Calculated properties

| crystal | case | functional | remark | quadrupole coupling C_Q of ¹⁷O [MHz] |
|---|---|---|---|---|
| amorphous InGaZnO4 of low density (5.53 g/cm³) | O atom (bonded to 1 In and 2 Ga; 3.05 Å from the defect) at interstitial H (charge -1; as H on metal; nearest metals Ga at 1.6 Å, Zn at 1.7 Å, Ga at 3.1 Å, Ga at 3.1 Å and Ga at 3.1 Å) | LAK on r2SCAN geometries | such values missed their lab check; a learned potential made the glass; usually not the lowest form at this charge | 5.14 |